DFT results

When TeO3 (R-3c) is calculated with an optimally tuned hybrid (PBE-based), the tuned share of exact exchange at short range is 24.5 % and the spread of the Wannier function that it's tuned on is 0.82 Å². We ran DFT (r2SCAN) on BiTh2SbN2 (Pccm, No. 49) and found that its formation energy is -1.42 eV per atom. We ran DFT-PBEsol on BaAg2SnSb (I4mm, No. 107) and found that its formation energy is -0.48 eV per atom. When K3NaSr4Bi4 (P-3m1, No. 164) is calculated with DFT (r2SCAN), the density is 5.05 g/cm³, the energy above competing phases is 29 meV/atom and the cohesive energy is 2.53 eV/atom. We ran r2SCAN with the coupling to phonons on KPb4S5 (I4/m) and found that its Sommerfeld coefficient γ in r2SCAN is 18.62 mJ/(mol K²). We ran DFT (r2SCAN) on CaGa (Pm-3m, No. 221) and found that its magnetic moment is 0.00 μB per atom. We ran DFT (r2SCAN) on Pd4InPbBi2 (Cm, No. 8) and found that its magnetic moment is 0.00 μB per atom. When AcPtAu (P-6m2, No. 187) is calculated with DFT (r2SCAN), the theoretical band gap is 0.00 eV. We ran the Bethe-Salpeter equation (on r2SCAN's bands, from G0W0's gap) on Rb2Be2O3 (C2/c, No. 15) (gap: G0W0) and found that its theoretical photon energy of the first bright exciton (counted from G0W0's gap) is 5.32 eV. We ran DFT (r2SCAN) on Na3Sm2(BO3)3 (Amm2, No. 38) and found that its formation energy is -2.88 eV per atom. We ran hybrid DFT (HSE06) on PbBi2Si2O8 (R-3m) and found that its theoretical least direct gap is 3.01 eV. We ran DFT (r2SCAN) on SrZnSiSe4 (Ama2, No. 40) and found that its formation energy is -1.17 eV per atom.